Computed values

Calculations on tetragonal Ir-Rh compound Ir5Rh3 [P4/mmm] with PET-MAD-S 1.6 (machine-learned potential) yield a K0 of 276 GPa. Calculations on rhombohedral hafnium niobium nitride Hf3NbN4 [R-3m] with PET-OMat-S (machine-learned potential) yield a K0 of 260 GPa. With PET-OMat-S (machine-learned potential), we obtain for AgGaTe2 [P21/c] a ΔEf of -0.24 eV per atom. Measurements on AgGaTe2 (I-42d) find a formation enthalpy of -0.3099 eV/atom (298 K, EMF). Calculations on the hexagonal Mo-Ru-Ni compound Mo3Ru2Ni (11-20) surface [P-6m2] (4.1 Å film) with r2SCAN yield an E_surf of 2.67 J/m². Calculations on La(i)^{0} in monoclinic lanthanum molybdenum oxide La2MoO6 [P2_1/c] (36-atom cell) with r2SCAN+rVV10 yield a total spin moment per cell of 1 μB and a maximum site-projected spin moment of 0.525 μB. Calculations on the NaCl-type neptunium monoselenide (110) surface (10.1 Å film) with r2SCAN yield a density of electronic states g(E) within roughly 0.2 eV on either side of the Fermi level of 0.798 states/eV per atom, a spin polarization near EF of 43.10 % and a maximum site-projected spin moment of 4.243 μB. With PBEsol, we obtain for Bi substituting for Sb in CuSbF6 [Fm-3m] (1 in 4) a ΔE_sub of -0.39 eV. With PBEsol, we obtain for the trigonal strontium ruthenium iron oxide SrRuFeO6 (11-20) surface [P312] (10.1 Å film) (remark: doubtful: the cell isn't fully relaxed) an electron affinity (EA) of 5.40 eV. With PBEsol, we obtain for Ca2RhN2 [I4/mmm] (remark: without LO-TO splitting) a highest Γ-point phonon frequency of 746 cm-1. With rev-vdW-DF2, we obtain for a two-dimensional structure of orthorhombic ScSCl [Pmmn] (1 layer) an electron affinity (EA) of 4.83 eV. With PBEsol+DMFT, we obtain for Ga(Si) (site 3 of 5) in orthorhombic vanadium cobalt nickel silicide VCoNi3Si7 [Amm2] (1 in 14) a maximum long-time d-shell magnetic moment in the paramagnetic phase of 0.396 μB and an instantaneous d-shell moment (maximum over sites) of 1.982 μB. Calculations on Co(Ni) in trigonal Ba-Ni-Cu compound Ba6NiCu [P-31c] (1 in 4) with HSE06 yield a ΔE_sub of 1.59 eV. Calculations on V(Rh)^{0} in tetragonal calcium manganese rhodium phosphide CaMnRhP2 [I-4m2] (25-atom cell, from the pure elements) with N12 (remark: doubtful: it includes the strain energy of another functional's geometry) yield an E_form of 2.56 eV. Calculations on a neutral H interstitial in Zr3In2Al [P4/mmm] (24-atom cell) with HSE06 yield a density of electronic states g(E) within roughly 0.4 eV on either side of the Fermi level of 0.473 states/eV per atom. Calculations on the (101) surface of Hf5RhSb2 [I4/mcm] (4.9 Å film) with PBEsol yield a density of electronic states g(E) within roughly 0.2 eV on either side of the Fermi level of 1.035 states/eV per atom. With HSE06, we obtain for Se(N) (site 1 of 3) in hexagonal tantalum tungsten nitride TaW4N5 [P-6m2] (1 in 20) (remark: doubtful: the cells may differ in a second way, such as a distortion that only some of them made, so their differences needn't come from the stated change) a density of electronic states g(E) within roughly 0.4 eV on either side of the Fermi level of 0.283 states/eV per atom.